Calculated properties

Crystal, Space group, Case, Functional, Result
AgMg2AlS4, Pmn2_1, -, r2SCAN+rVV10, bulk modulus K 66 GPa
Bi3SbTe6, R3m, -, r2SCAN+D4, E_form -0.23 eV per atom
Hg4SeS3, P3_121, "neutral vacant mercury site, Hg-rich conditions", DFT (r2SCAN), formation enthalpy 1.88 eV
lithium aluminum diselenide (LiAlSe2), I-42d, -, DFT (r2SCAN), bulk modulus K 41 GPa
defect chalcopyrite cadmium gallium sulfide, -, (103) surface plane, r2SCAN+rVV10, surface energy σ 0.77 J/m2
HgCrTeO6, C2/c, -, r2SCAN+rVV10, computed bandgap energy 0.85 eV
pyrite-type SnN2, -, -, DFT (r2SCAN), E_form 0.35 eV per atom
Pr2MnN3, Immm, -, r2SCAN+rVV10, rigidity modulus 101 GPa; tensile modulus 251 GPa